DFT results

| compound | case | functional | remark | electronic reaction energy [eV] | reaction free energy with each gas at 1 bar (200 °C) [eV] | reaction free energy with each gas at 1 bar (300 °C) [eV] | reaction free energy with each gas at 1 bar (400 °C) [eV] |
|---|---|---|---|---|---|---|---|
| the reaction 3 Ir(acac)3(g) + 5 SiH3N(CH3)2(g) → Ir3Si5(s) + 9 CH3CHCH2(g) + 9 CH2CO(g) + 1/4 C2H4(g) + 9/2 CO2(g) + 5 HCN(g) + 15 H2(g) | acac: acetylacetonate | optB88-vdW//rev-vdW-DF2 | this method missed its lab check, putting depositions too far uphill | 20.62 | -8.21 | -13.37 | -18.53 |